[scalar-relativistic MP2] isolated neutral Mg–Rb atom pair, state: lowest found, energy reference: free atoms (remark: not checked against measurements): interaction energy ΔE_int at 0.7 Å = 321.2 eV, interaction energy ΔE_int at 0.8 Å = 202.1 eV, interaction energy ΔE_int at 0.9 Å = 135.4 eV, interaction energy ΔE_int at 1 Å = 94.77 eV, interaction energy ΔE_int at 1.1 Å = 67.67 eV, interaction energy ΔE_int at 1.2 Å = 48.53 eV